Calculated properties

Formula, Case, Method, Remark, Result
hydroxylated α-cristobalite SiO2(101) surface with a single-silanol density of 4.9 OH/nm², "etch step (*O)3Si(CH3) + O(g) → (*O)3Si(CH2•) + OH(g) (O• taking H), surface area of 1.63 nm² per cell", RPBE//r²SCAN+rVV10, r2SCAN+rVV10 missed its lab check on barriers; semilocal DFT tends to lower or remove radicals' barriers, forward activation barrier starting from the adsorbed reactant 0.07 eV; transition-state energy relative to the separated reactants -0.02 eV
"(2×1) Si(100) with H on every dimer atom, one each", "etch step (*Si)2Si(OH)2 + H2O(g) → (*Si)Si(OH)3 + *SiH (H2O breaking the Si-Si back bond; once the site has reacted with 1 H2O), surface area of 1.18 nm² per cell", ωB97M-V//r²SCAN+rVV10 with a CCSD(T) cluster correction, r2SCAN+rVV10 missed its lab check on barriers, "forward activation barrier starting from the adsorbed reactant 1.52 eV; transition-state energy relative to the separated reactants 1.07 eV; E_b,rev 1.98 eV"